First-principles data

Compound & Symmetry & System & Method & Remark & Defect formation energy [eV] \\
\hline
Ge2Si3 & Imma & neutral Si interstitial, 50-atom cell, Ge-rich & BLYP & doubtful: it includes the strain energy of another functional's geometry & 5.16 \\
BaYCu2Ge2 (barium yttrium copper germanide) & P-3m1 & neutral Cu-on-Ge antisite (Cu(Ge)), 24-atom supercell, referenced to the pure elements & MACE-MPA-0 (machine-learned potential) & - & 1.32 \\
Pt6AuSn & P4/mmm & neutral B interstitial, 32-atom cell, from the pure elements & PBEsol & - & -0.66 \\
intermetallic MgPd6Zn5 & Cmmm & neutral Zn vacancy defect (v(Zn)) (site 3 of 3), 36-atom supercell, referenced to the pure elements & PBEsol & - & 1.75 \\